[HSE06] beta-Si₃N₄ (P6₃/m), Rhᵢ center, charge +2, spin 1/2, about Ci symmetry, nucleus: Si with 4 N at 1.72 to 1.76 Å, 3.5 Å from the atom with the most spin, mean of 2 alike (remark: the isotropic part lacks core polarization): isotropic hyperfine constant a(²⁹Si) = 3.54 MHz, anisotropic ²⁹Si hyperfine constant b (A∥ = a + 2b) = -0.34 MHz